Simulation summary

formula, space group, case, method, remark, ω_max(Γ) [cm-1]
CuGaHf₂, Amm2, -, PBEsol, without LO-TO splitting, 251
HfPb₂, P4/nmm, on the lattice of HfSb2, SevenNet-l3i5 (machine-learned potential), without LO-TO splitting, 131
F₆FeSc, R-3, -, r2SCAN, without LO-TO splitting, 635
IrRh₃, Pm-3m, +1.5% uniaxial strain along [001], HSE06, without LO-TO splitting, 236
AlHfLiPd, F-43m, -, PBEsol, without LO-TO splitting, 418
NbTaMo4, Cmm2, -, PET-OMAD-S (machine-learned potential), without LO-TO splitting, 248
Ag₄Se₃, I4₁/amd, -, PBEsol, without LO-TO splitting, 256
As₂MoNb, Imm2, -, PET-OMat-S (machine-learned potential), without LO-TO splitting, 273
ordered LaRuGe₀.₅Si₀.₅, P4mm, at 8 GPa, HSE06, without LO-TO splitting, 373
La2Br4ICl, Amm2, at 4 GPa, r2SCAN+D4, without LO-TO splitting, 204
TiIr2Al, Fm-3m, -, PET-OMat-S (machine-learned potential), without LO-TO splitting, 298
CdAgCu, I4mm, -, PBEsol, without LO-TO splitting, 166